DFT results

crystal	space group	method	result
Ca3Ta3VN8	R-3m	r2SCAN	magnitude of the spin contribution to the vanadium magnetic moment in the presence of SOC 1.00 μ_B; net μ_spin (SOC) 1.35 μB per formula unit
NpCe3Sr3N8	R-3m	r2SCAN	magnitude of the spin contribution to the neptunium magnetic moment in the presence of SOC 0.98 μ_B
Ru2HgO6	P-31m	r2SCAN	magnitude of the spin contribution to the ruthenium magnetic moment in the presence of SOC 1.37 μ_B
Pu2HgCuO8	P2/m	r2SCAN+U	magnitude of the spin contribution to the copper magnetic moment in the presence of SOC 0.60 μ_B; magnitude of the spin contribution to the plutonium magnetic moment in the presence of SOC 1.71 μ_B
Pt4Co3Fe	Pmma	r2SCAN	magnitude of the spin contribution to the iron magnetic moment in the presence of SOC 3.34 μ_B; magnitude of the spin contribution to the cobalt magnetic moment in the presence of SOC 2.18 μ_B; magnitude of the spin contribution to the platinum magnetic moment in the presence of SOC 0.39 μ_B; net μ_spin (SOC) 10.88 μB per formula unit
PuBe2Ba2O6	R-3m	r2SCAN	magnitude of the spin contribution to the plutonium magnetic moment in the presence of SOC 3.37 μ_B; net μ_spin (SOC) 3.84 μB per formula unit
Sn4Ce3Li4	Immm	r2SCAN	magnitude of the spin contribution to the cerium magnetic moment in the presence of SOC 1.00 μ_B
Ir4MnW3	I4/mmm	r2SCAN	magnitude of the spin contribution to the manganese magnetic moment in the presence of SOC 3.22 μ_B